A hydrogen interstitial defect in NaBaSn (space group Imm2, no. 44) was studied in r2SCAN, against HSE06's band edges, where its E<sub>f</sub>(H_i⁺, E<sub>F</sub> = E<sub>VBM</sub>) equals 0.77 eV. Interstitial H in Sb2Te3 (space group C2/m) was studied in r2SCAN+rVV10, against HSE06's band edges, where its E<sub>f</sub>(H_i⁺, E<sub>F</sub> = E<sub>VBM</sub>) equals 0.96 eV. Within r2SCAN+rVV10, against HSE06's band edges, a hydrogen interstitial defect in AgIn<sub>3</sub>As<sub>2</sub>Te<sub>2</sub> (space group P-4m2, no. 115) is found to have an E<sub>f</sub>(H_i⁺, E<sub>F</sub> = E<sub>VBM</sub>) of 1.23 eV.